Crystal  Symmetry  System  Method  Net spin on the atom (in its Voronoi cell) [electrons]  Net s spin on the atom (in its PAW sphere) [electrons]  Net p spin on the atom (in its PAW sphere) [electrons]  Net d spin on the atom (in its PAW sphere) [electrons]
diamond cubic Si  Fd-3m  B on Si's site next to In on Si's site, charge -1, spin 1/2, about C3v symmetry, nucleus: In with 1 B at 2.46 Å and 3 Si at 2.56 Å, part of the defect, 2.46 Å from the atom with the most spin  HSE06  0.117  0.006  0.160  0.013